Calculated properties

- ye'elimite (Ca$_4$Al$_6$O$_{12}$(SO$_4$)) [#217]: r2SCAN bulk over shear modulus 3.30, longitudinal sound speed 6.97 km/s, transverse sound speed 3.24 km/s, mean sound speed 3.65 km/s, Debye temperature 452 K, minimum lattice thermal conductivity 1.3 W/(m K)
- Ba4Pd2O [I4/mmm]: r2SCAN (remark: metallic, and in good metals electrons carry most of the heat) bulk over shear modulus 2.50, longitudinal sound speed 3.08 km/s, transverse sound speed 1.57 km/s, mean sound speed 1.76 km/s, Debye temperature 165 K, minimum lattice thermal conductivity 0.34 W/(m K)
- Sr$_2$Cu$_4$Ge$_3$Si [#115]: r2SCAN (remark: metallic, and in good metals electrons carry most of the heat) bulk over shear modulus 1.95, longitudinal sound speed 4.72 km/s, transverse sound speed 2.60 km/s, mean sound speed 2.90 km/s, Debye temperature 329 K, minimum lattice thermal conductivity 0.80 W/(m K)
- Pd$_2$Au$_3$Ga$_2$ [#12]: r2SCAN (remark: metallic, and in good metals electrons carry most of the heat) bulk over shear modulus 6.94, longitudinal sound speed 3.31 km/s, transverse sound speed 1.15 km/s, mean sound speed 1.31 km/s, Debye temperature 154 K, minimum lattice thermal conductivity 0.49 W/(m K)
- Ag5Sn [C2/m]: r2SCAN (remark: metallic, and in good metals electrons carry most of the heat) bulk over shear modulus 4.13, longitudinal sound speed 3.53 km/s, transverse sound speed 1.51 km/s, mean sound speed 1.71 km/s, Debye temperature 193 K, minimum lattice thermal conductivity 0.53 W/(m K)
- PrCr$_2$Al$_{20}$ [#227]: r2SCAN (remark: metallic, and in good metals electrons carry most of the heat) bulk over shear modulus 1.57, longitudinal sound speed 6.95 km/s, transverse sound speed 4.08 km/s, mean sound speed 4.52 km/s, Debye temperature 531 K, minimum lattice thermal conductivity 1.3 W/(m K)
- CaIn6Sn [P4/mmm]: r2SCAN (remark: metallic, and in good metals electrons carry most of the heat) bulk over shear modulus 4.60, longitudinal sound speed 2.83 km/s, transverse sound speed 1.16 km/s, mean sound speed 1.32 km/s, Debye temperature 131 K, minimum lattice thermal conductivity 0.32 W/(m K)
- Ca$_4$Ag$_2$N [#141]: r2SCAN (remark: metallic, and in good metals electrons carry most of the heat) bulk over shear modulus 2.24, longitudinal sound speed 4.30 km/s, transverse sound speed 2.28 km/s, mean sound speed 2.54 km/s, Debye temperature 263 K, minimum lattice thermal conductivity 0.60 W/(m K)
- Y2RuAl3 [P63/mmc]: r2SCAN (remark: metallic, and in good metals electrons carry most of the heat) bulk over shear modulus 1.59, longitudinal sound speed 6.08 km/s, transverse sound speed 3.56 km/s, mean sound speed 3.94 km/s, Debye temperature 439 K, minimum lattice thermal conductivity 1.0 W/(m K)
- ScFe$_4$Sb$_{12}$ [#204]: r2SCAN (remark: metallic, and in good metals electrons carry most of the heat) bulk over shear modulus 1.42, longitudinal sound speed 4.39 km/s, transverse sound speed 2.64 km/s, mean sound speed 2.92 km/s, Debye temperature 308 K, minimum lattice thermal conductivity 0.67 W/(m K)
- MgV$_2$O$_2$F$_8$ [#12]: r2SCAN+rVV10 bulk over shear modulus 2.79, longitudinal sound speed 3.64 km/s, transverse sound speed 1.79 km/s, mean sound speed 2.01 km/s, Debye temperature 250 K, minimum lattice thermal conductivity 0.70 W/(m K)
- Mg$_4$RhGa [#140]: r2SCAN (remark: metallic, and in good metals electrons carry most of the heat) bulk over shear modulus 3.26, longitudinal sound speed 4.76 km/s, transverse sound speed 2.22 km/s, mean sound speed 2.50 km/s, Debye temperature 278 K, minimum lattice thermal conductivity 0.71 W/(m K)